{"compound": "single Mo atom adsorbed on a pseudomorphic Ru bilayer on Cu(111)", "method": "transition-state theory on RPBE", "remark": "not checked against measurements; the adatom is partly embedded, or the surface buckles under it; probably depends on the cell's size; the added element's arrangement is assumed; the prefactor is assumed, and may be tenfold off", "Γ_ex per path for adatom exchange with a surface atom at 25 °C [s⁻¹]": 3e-10, "Γ_ex per path for adatom exchange with a surface atom at 100 °C [s⁻¹]": 1.2e-05, "Γ_ex per path for adatom exchange with a surface atom at 250 °C [s⁻¹]": 2.1, "Γ_ex per path for adatom exchange with a surface atom at 400 °C [s⁻¹]": 1800}